Computed values

compound	system	functional	remark	Al 2p3/2 final-state shift vs. the substrate line [eV]
F/AlN(0001) at θ = 0.75 F per surface Al	surface Al atom (bonded to 3 N and F; 1.8 Å below the adsorbate-free surface's top heavy atom; one of 2 alike) beside intact adsorbed MeOH, adsorption density 1.00 nm⁻²	r2SCAN ΔSCF on r2SCAN+rVV10 geometries	its lab check passed, but had no case like this; the slab has an unscreened polarization field; a bond of the surface opens	0.28